step CH$_{3}$OH* + Cl* → CH$_{3}$O* + HCl* on Ru(0001) with a preadsorbed Cl coverage of 5.9 nm⁻², surface cell area 1.02 nm² by optB88-vdW//rev-vdW-DF2 (remark: the same calculation in rev-vdW-DF2 missed its lab check on clean surfaces' barriers; the saddle has no imaginary mode on a rigid slab; the barrier may be too low, as DFT didn't follow the whole path; DFT didn't follow the whole path; the saddle is mainly another motion than the bond's breaking) -> energy barrier measured from the isolated adsorbed reactants 1.65 eV, reverse reaction barrier with respect to separately adsorbed products 0.62 eV
step N$_{2}$H$_{4}$* + F* → NH$_{2}$NH* + HF* on Mo(321) with a preadsorbed F coverage of 10.8 nm⁻², surface cell area 1.11 nm² by r2SCAN+rVV10//rev-vdW-DF2 (remark: the same calculation in rev-vdW-DF2 missed its lab check on clean surfaces' barriers; the layer rearranges into a higher form than its reference, and a lower one may exist) -> energy barrier measured from the isolated adsorbed reactants 1.00 eV
reaction Ir(EtCp)(cod)* + O* → Ir(cod)* + cyclo[C(CH2CH3)(O)CHCHCHCH]* on Ir(211), cod: 1,5-cyclooctadiene by RPBE//rev-vdW-DF2 (remark: an adsorbate's ring lies on the surface, and has nearly left its metal; the saddle is only one stage's, and another may be higher; the barrier may be far too high, as the path may not begin at the reactant's lowest pose; DFT didn't follow the whole path) -> energy barrier measured from the isolated adsorbed reactants 1.93 eV
elementary step NH$_{3}$* + F* → NH$_{2}$* + HF* on Rh(100) by optB88-vdW//rev-vdW-DF2 (remark: the same calculation in rev-vdW-DF2 missed its lab check; a lower minimum lies just before the saddle) -> energy barrier measured from the isolated adsorbed reactants 0.68 eV
Hf(NH)Cl$_{2}$* + H* -> Hf(NH)Cl* + HCl* on Hf/N-terminated HfN (100) by rev-vdW-DF2 (remark: this method missed its lab check; the path's real top is probably higher; a lower minimum lies just before the saddle; only an estimate, as no saddle converged; a reactant or product has no intact minimum) -> energy barrier measured from the isolated adsorbed reactants 2.84 eV
adsorbed Mo(OH)Cl$_{4}$ + adsorbed H → adsorbed MoCl$_{4}$ + adsorbed H$_{2}$O on Si-terminated Mo$_{5}$Si$_{3}$(110) by RPBE//rev-vdW-DF2 (remark: the barrier may be far too high, as the path may not begin at the reactant's lowest pose; only an estimate, as no saddle converged; further bonds break past the saddle) -> energy barrier measured from the isolated adsorbed reactants 1.89 eV
reaction TaCp2* + H* → Ta(Cp)* + CpH* on N-terminated ε-TaN(10-11) by r2SCAN+rVV10//rev-vdW-DF2 (remark: the same calculation in rev-vdW-DF2 missed its lab check; the barrier may be far too high, as the path may not begin at the reactant's lowest pose) -> energy barrier measured from the isolated adsorbed reactants 3.46 eV
reaction Ru(acac)* + H* → Ru* + Hacac* on Al/Ru-terminated RuAl(110), Hacac: acetylacetone (enol), acac: acetylacetonate by r2SCAN+rVV10//rev-vdW-DF2 (remark: the same calculation in rev-vdW-DF2 missed its lab check; the saddle is only one stage's, and another may be higher; a much lower path may exist; DFT didn't follow the whole path; the slab's lower magnetic state isn't used) -> energy barrier measured from the isolated adsorbed reactants 2.14 eV
reaction Ni(tmeda)Cl$_{2}$* + AlH$_{2}$* → Ni(tmeda)Cl* + AlH$_{2}$Cl* on Al-terminated NiAl(100), tmeda: tetramethylethylenediamine by RPBE//rev-vdW-DF2 (remark: the barrier may be too low, as DFT didn't follow the whole path; the barrier may be far too high, as the path may not begin at the reactant's lowest pose) -> energy barrier measured from the isolated adsorbed reactants 0.56 eV
elementary step NiCl$_{2}$* + Al* → AlCl* + NiCl* on Ni(111) by RPBE//rev-vdW-DF2 (remark: the saddle is only one stage's, and another may be higher; a lower minimum lies just before the saddle; DFT didn't follow the whole path; the top lies below the separated reactants or products) -> energy barrier measured from the isolated adsorbed reactants -0.28 eV
reaction Si$_{3}$H$_{8}$* + F* → SiH$_{3}$SiH$_{2}$SiH$_{2}$* + HF* on Si-terminated C54-TiSi$_{2}$(111) precovered with 13.2 F per nm², surface cell area 1.36 nm² by rev-vdW-DF2 (remark: this method missed its lab check on clean surfaces' barriers; the surface itself rearranges; the layer rearranges into a lower form than its reference; it may split as it lands; the layer has a lower arrangement that the search missed; the barrier may be too high, as the path starts above the reactants' lowest state; the search may have missed a lower arrangement of the layer; may include a further rebuilding of the surface; the layer is metastable) -> energy barrier measured from the isolated adsorbed reactants 2.56 eV
reaction ScI3* + Al* → ScI2* + AlI* on Al/Sc-terminated Al3Sc(111) precovered with 16.4 Al per nm², surface cell area 1.16 nm² by optB88-vdW//rev-vdW-DF2 (remark: the same calculation in rev-vdW-DF2 missed its lab check on clean surfaces' barriers; the surface itself rearranges; the layer rearranges into a lower form than its reference; an adsorbed state may be short-lived; a lower minimum lies just before the saddle) -> energy barrier measured from the isolated adsorbed reactants 0.39 eV